Simulation summary

crystal & symmetry & case & theory & remark & ΔE relative to the C2/m configuration [meV/atom] \\
\hline
Pb3HgTe4 & C2/c & P1 order with 42% unlike pairs & ωB97X & doubtful: it includes the strain energy of another functional's geometry & -35.59 \\
IrSnTe4 & C2 & - & HSE06 & doubtful: it includes the strain energy of another functional's geometry & 8.429 \\
SnZrHf2S8 & P1 & P1 order & PBE0 & doubtful: it includes the strain energy of another functional's geometry & 1.179 \\
CrZr2HfC4 & P1 & Cm order & HSE03 & doubtful: it includes the strain energy of another functional's geometry & 6.790 \\
Sb4As2SeS2 & P1 & P1 order & MS-B86bl & doubtful: it includes the strain energy of another functional's geometry & -1.039 \\
Cd2Cu2Ba2Te5 & P1 & P1 order with 59% unlike pairs & LDA & doubtful: it includes the strain energy of another functional's geometry & 25.62 \\
SrCaSe4 & Cmmm & - & SevenNet-l3i5 (machine-learned potential) & - & -2.198 \\
ZrICl & P1 & P1 order & SOGGA11-X & doubtful: it includes the strain energy of another functional's geometry & 43.14 \\
Ga2InSc2N5 & P-1 & P-1 order with 56% unlike pairs & B3LYP & doubtful: it includes the strain energy of another functional's geometry & -0.913 \\
Y2BaSe3 & P-3m1 & P3m1 order with 33% unlike pairs & SevenNet-0 (machine-learned potential) & - & 0.001 \\
HfTiSe4 & Cm & - & HSEsol & doubtful: it includes the strain energy of another functional's geometry & 0.838 \\
PdCo2Se4 & P-1 & P-1 order & HSE06 & doubtful: it includes the strain energy of another functional's geometry & 106.1 \\
ordered Sn0.5Ge0.5Se & C2/m & - & PET-OMAD-S (machine-learned potential) & - & -5.338 \\